Computed values

tetragonal InAl2NP2 in #119, O_N, substitution level 1/5 by r2SCAN => lattice constant a 3.744 Å, lattice constant c 15.36 Å, mean distance from the doped site to its 4 nearest neighbours 2.133 Å, change in volume per atom 0.668 %
TiMoCu in P4/nmm, (100) surface, 7.8 Å film by r2SCAN+D3(BJ) => surface energy 3.2 J/m²
tetragonal HfPd2Au in #123, (110) surface plane, t_film = 7.3 Å by HSE06 (remark: doubtful: it includes the strain energy of another functional's geometry) => surface energy 1.4 J/m²
monoclinic BaCaGeS4 in #11, Br_S (site 1 of 3), substitution level 1/16 by PBEsol => substitution energy 0.5 eV
triclinic Ge3Se2O4 in #1 by r2SCAN (remark: doubtful: the cell and its end members may not have kept one structure) => energy of mixing from GeO2 and GeSe2 in the P3121 structure 69.33 meV/atom
rhombohedral BaRhCu2 in #160 by LDA => density of states within about 0.2 eV of the Fermi level 0.506 states/eV per atom, mean Fermi velocity 5.010 10⁵ m/s
monoclinic Sr3Au2Ge2 in #12, (001) surface plane, t_film = 14.5 Å by optPBE-vdW (remark: doubtful: it includes the strain energy of another functional's geometry) => surface energy 0.8 J/m²
tetragonal ordered Sr0.5Ca0.5Si2 in #119, Mg_Ca, substitution level 1/5 by OFR2 (remark: doubtful: it includes the strain energy of another functional's geometry) => substitution energy 2.1 eV
orthorhombic NaCN4H3O in #51, B_C, substitution level 1/4 by SevenNet-l3i5+D3(BJ) (machine-learned potential) => substitution energy -0.2 eV
1T'-TaTe2 in C2/m, Sn substituting for Te (site 1 of 3), 5.56% Sn by HSE06+D3(BJ) => density of states within about 0.4 eV of the Fermi level 0.321 states/eV per atom
radium telluride, (110) thin film, around 13 angstroms thick, outermost radium swapped out for cadmium by PBEsol => mean distance to the nearest neighbour 3.240 Å, height between the outermost atoms 9.837 Å, distance from a replaced site to the nearest atom of the rest of the film 2.916 Å
monoclinic YCuAs2 in #12, Si_As (4-fold site), substitution level 1/16 by PET-OMat-S (machine-learned potential) (remark: doubtful: the cells may differ in a second way, such as a distortion that only some of them made, so their differences needn't come from the stated change) => substitution energy 0.9 eV
hexagonal CaPtAl in #189, (10-10) surface plane, t_film = 11.8 Å by vdW-DF-C09 (remark: doubtful) => density of states within about 0.2 eV of the Fermi level 0.463 states/eV per atom
monoclinic Pd3Pt2NiGe3 in #6, Zn_Pt (4-fold site), substitution level 1/8 by HSE06 => density of states within about 0.4 eV of the Fermi level 0.149 states/eV per atom
TiTaWAl in P4mm, (110) surface, 11.5 Å film by LDA => calculated band gap 0.0 eV
tetragonal Sr2Rh4ZnSn3 in #115 by r2SCAN => energy of formation -0.6 eV per atom